Simulation summary

According to DD-PBE0 on HSE06 geometries, B on Si's site next to Ti on Si's site in β-Si3N4 (P63/m) (charge 0, spin 1/2, about Cs symmetry, nucleus: Ti with 4 N at 1.86 to 1.96 Å, part of the defect, 1.96 Å from the atom with the most spin) (remark: not checked against measurements) has a quadrupole coupling eQVzz/h of ⁴⁷Ti of 20.7 MHz.

According to DD-PBE0 on HSE06 geometries, vanadium incorporated on the Ti sublattice in antiferrodistortive SrTiO3 (charge -1, spin 1, about C1 symmetry, nucleus: Ti with 6 O at 1.85 to 2.04 Å, 3.87 Å from the atom with the most spin) (remark: not checked against measurements; some of the distortion may be the host's own) has a quadrupole coupling eQVzz/h of ⁴⁷Ti of -17.5 MHz.